Relaxed structures from a DFT study of SiHCl2 adsorbed on Si-terminated tetragonal WSi2(112) precovered with 8.0 Cl per nm²

They can include metastable forms and reference structures, such as a clean host or a free molecule. Learned potentials proposed many of the starting structures, and made any amorphous part.

A slab (Cl12HSi61W24), relaxed in rev-vdW-DF2 with the first 48 atoms held:
98
Lattice="12.8777 0 0 -3.2607 9.6582 0 0 0 25" pbc="T T F"
Si 3.079 3.092 6
Si 9.518 3.092 6
Si -0.154 6.311 6
Si 6.285 6.311 6
Si 3.051 9.531 6
Si 9.49 9.531 6
Si 5.51 2.3 6.67
Si 11.949 2.3 6.67
Si 2.276 5.519 6.67
Si 8.715 5.519 6.67
Si -0.957 8.739 6.67
Si 5.482 8.739 6.67
W 1.479 1.485 7.322
W 7.918 1.485 7.322
W 4.685 4.705 7.322
W 11.124 4.705 7.322
W 1.451 7.924 7.322
W 7.89 7.924 7.322
Si 3.887 0.671 7.973
Si 10.326 0.671 7.973
Si 0.654 3.89 7.973
Si 7.093 3.89 7.973
Si 3.86 7.109 7.973
Si 10.299 7.109 7.973
Si 3.085 3.098 8.643
Si 9.524 3.098 8.643
Si -0.148 6.317 8.643
Si 6.29 6.317 8.643
Si 3.057 9.537 8.643
Si 9.496 9.537 8.643
W 5.493 2.283 9.294
W 11.932 2.283 9.294
W 2.26 5.503 9.294
W 8.699 5.503 9.294
W -0.973 8.722 9.294
W 5.465 8.722 9.294
Si 1.462 1.468 9.946
Si 7.901 1.468 9.946
Si 4.668 4.688 9.946
Si 11.107 4.688 9.946
Si 1.435 7.907 9.946
Si 7.874 7.907 9.946
Si 3.893 0.676 10.616
Si 10.332 0.676 10.616
Si 0.66 3.896 10.616
Si 7.099 3.896 10.616
Si 3.866 7.115 10.616
Si 10.304 7.115 10.616
W 3.08 3.09 11.245
W 9.505 3.09 11.236
W 6.263 6.292 11.208
W -0.161 6.312 11.254
W 3.051 9.53 11.254
W 9.498 9.53 11.273
Si 5.487 2.323 11.888
Si 11.951 2.306 11.873
Si 2.279 5.497 11.914
Si 8.671 5.535 12.007
Si -0.969 8.727 12.031
Si 5.495 8.715 11.998
Si 1.525 1.507 12.704
Si 7.926 1.472 12.727
Si 11.099 4.702 12.731
Si 1.434 7.922 12.715
Si 4.613 4.661 12.845
Si 7.864 7.903 12.822
W 0.662 3.919 13.115
W 3.968 0.738 13.164
W 10.373 0.747 13.158
W 7.082 3.907 13.196
W 3.862 7.096 13.164
W 10.355 7.111 13.243
Si 12.689 0.019 13.8
Si 9.473 3.104 13.795
Si -0.157 6.265 13.847
Si 6.303 6.349 13.793
Si 3.062 9.599 13.795
Si 2.856 2.99 14.16
Si 5.556 2.361 14.502
Si 11.848 2.559 14.488
Si 2.188 5.674 14.578
Si 4.607 8.298 15.135
Si -1.824 8.629 15.097
Cl 9.473 6.075 15.436
Cl 0.128 9.466 15.402
Cl 6.36 9.574 15.44
Si 7.758 4.604 15.477
Cl 2.378 2.631 16.224
Cl 5.596 2.049 16.565
Cl 11.836 2.296 16.555
Cl 8.686 3.309 16.846
Cl 6.496 5.654 16.807
Si 1.635 5.515 16.935
H 0.54 4.532 17.106
Cl 4.031 8.29 17.102
Cl -2.476 8.704 17.053
Cl 0.764 7.267 17.647
Cl 3.194 5.128 18.234

A slab (Cl12HSi61W24), relaxed in rev-vdW-DF2 with the first 48 atoms held:
98
Lattice="12.8777 0 0 -3.2607 9.6582 0 0 0 25" pbc="T T F"
Si 3.079 3.092 6
Si 9.518 3.092 6
Si -0.154 6.311 6
Si 6.285 6.311 6
Si 3.051 9.531 6
Si 9.49 9.531 6
Si 5.51 2.3 6.67
Si 11.949 2.3 6.67
Si 2.276 5.519 6.67
Si 8.715 5.519 6.67
Si -0.957 8.739 6.67
Si 5.482 8.739 6.67
W 1.479 1.485 7.322
W 7.918 1.485 7.322
W 4.685 4.705 7.322
W 11.124 4.705 7.322
W 1.451 7.924 7.322
W 7.89 7.924 7.322
Si 3.887 0.671 7.973
Si 10.326 0.671 7.973
Si 0.654 3.89 7.973
Si 7.093 3.89 7.973
Si 3.86 7.109 7.973
Si 10.299 7.109 7.973
Si 3.085 3.098 8.643
Si 9.524 3.098 8.643
Si -0.148 6.317 8.643
Si 6.29 6.317 8.643
Si 3.057 9.537 8.643
Si 9.496 9.537 8.643
W 5.493 2.283 9.294
W 11.932 2.283 9.294
W 2.26 5.503 9.294
W 8.699 5.503 9.294
W -0.973 8.722 9.294
W 5.465 8.722 9.294
Si 1.462 1.468 9.946
Si 7.901 1.468 9.946
Si 4.668 4.688 9.946
Si 11.107 4.688 9.946
Si 1.435 7.907 9.946
Si 7.874 7.907 9.946
Si 3.893 0.676 10.616
Si 10.332 0.676 10.616
Si 0.66 3.896 10.616
Si 7.099 3.896 10.616
Si 3.866 7.115 10.616
Si 10.304 7.115 10.616
W 6.274 6.288 11.249
W 3.091 3.092 11.265
W 9.502 3.081 11.269
W -0.161 6.309 11.252
W 3.046 9.533 11.253
W 9.492 9.548 11.325
Si 5.52 2.28 11.931
Si 2.282 5.52 11.875
Si 8.672 5.487 11.91
Si 5.463 8.718 11.889
Si 11.937 2.295 12.046
Si -0.986 8.745 12.033
Si 1.506 1.51 12.642
Si 7.884 1.456 12.736
Si 4.707 4.725 12.699
Si 11.142 4.728 12.682
Si 1.452 7.934 12.706
Si 7.778 7.863 12.689
W 3.887 7.126 13.143
W 10.26 7.13 13.148
W 3.947 0.703 13.164
W 10.32 0.658 13.172
W 0.713 3.963 13.16
W 7.095 3.876 13.279
Si 2.988 3.082 13.84
Si 9.509 3.281 13.812
Si -0.087 6.274 13.783
Si 3.029 9.504 13.848
Si 9.237 9.314 13.978
Si 5.995 6.126 14.351
Si 2.343 5.624 14.509
Si 8.463 5.951 14.5
Si 5.476 8.828 14.514
Si 5.196 2.574 14.565
Si 10.932 1.958 15.17
Si -1.383 7.711 15.164
Cl -0.172 3.267 15.418
Cl -0.017 9.409 15.372
Cl 7.654 2.93 15.63
Cl 0.14 0.076 16.049
Cl 5.414 5.569 16.327
Cl 2.04 5.769 16.559
Cl 8.657 5.891 16.572
Cl 5.413 8.832 16.589
Si 4.993 2.369 16.935
Cl -1.183 7.034 17.094
Cl 10.441 2.009 17.169
Cl 2.94 2.488 17.294
Cl 5.643 0.485 17.514
H 5.642 3.314 17.867

A slab (Cl10Si60W24), relaxed in rev-vdW-DF2 with the first 48 atoms held:
94
Lattice="12.8777 0 0 -3.2607 9.6582 0 0 0 25" pbc="T T F"
Si 3.079 3.092 6
Si 9.518 3.092 6
Si -0.154 6.311 6
Si 6.285 6.311 6
Si 3.051 9.531 6
Si 9.49 9.531 6
Si 5.51 2.3 6.67
Si 11.949 2.3 6.67
Si 2.276 5.519 6.67
Si 8.715 5.519 6.67
Si -0.957 8.739 6.67
Si 5.482 8.739 6.67
W 1.479 1.485 7.322
W 7.918 1.485 7.322
W 4.685 4.705 7.322
W 11.124 4.705 7.322
W 1.451 7.924 7.322
W 7.89 7.924 7.322
Si 3.887 0.671 7.973
Si 10.326 0.671 7.973
Si 0.654 3.89 7.973
Si 7.093 3.89 7.973
Si 3.86 7.109 7.973
Si 10.299 7.109 7.973
Si 3.085 3.098 8.643
Si 9.524 3.098 8.643
Si -0.148 6.317 8.643
Si 6.29 6.317 8.643
Si 3.057 9.537 8.643
Si 9.496 9.537 8.643
W 5.493 2.283 9.294
W 11.932 2.283 9.294
W 2.26 5.503 9.294
W 8.699 5.503 9.294
W -0.973 8.722 9.294
W 5.465 8.722 9.294
Si 1.462 1.468 9.946
Si 7.901 1.468 9.946
Si 4.668 4.688 9.946
Si 11.107 4.688 9.946
Si 1.435 7.907 9.946
Si 7.874 7.907 9.946
Si 3.893 0.676 10.616
Si 10.332 0.676 10.616
Si 0.66 3.896 10.616
Si 7.099 3.896 10.616
Si 3.866 7.115 10.616
Si 10.304 7.115 10.616
W 9.506 3.09 11.239
W 6.265 6.291 11.207
W 3.083 3.094 11.252
W -0.162 6.312 11.254
W 3.047 9.528 11.274
W 9.495 9.528 11.277
Si 5.513 2.304 11.883
Si 11.952 2.301 11.871
Si 2.269 5.531 11.87
Si 8.668 5.536 12.01
Si -0.969 8.722 12.036
Si 5.492 8.722 12.007
Si 1.495 1.484 12.709
Si 7.928 1.477 12.728
Si 11.098 4.702 12.718
Si 4.652 4.705 12.767
Si 1.422 7.932 12.774
Si 7.858 7.901 12.832
W 0.668 3.918 13.122
W 3.948 0.746 13.162
W 10.369 0.747 13.164
W 7.078 3.91 13.197
W 3.871 7.093 13.161
W 10.355 7.103 13.247
Si 12.668 0.008 13.821
Si 2.991 3.108 13.827
Si 9.464 3.108 13.799
Si -0.153 6.275 13.846
Si 6.298 6.365 13.811
Si 3.028 9.652 13.831
Si 5.381 2.538 14.499
Si 11.817 2.603 14.471
Si 2.241 5.638 14.498
Si 4.526 8.345 15.149
Si -1.858 8.614 15.12
Cl 9.496 6.014 15.439
Si 7.739 4.597 15.481
Cl 6.328 9.569 15.453
Cl -0.009 9.653 15.478
Cl 11.962 2.461 16.545
Cl 5.186 2.393 16.579
Cl 2.113 5.394 16.571
Cl 8.577 3.234 16.846
Cl 6.527 5.712 16.813
Cl 3.935 8.311 17.119
Cl -2.461 8.581 17.1
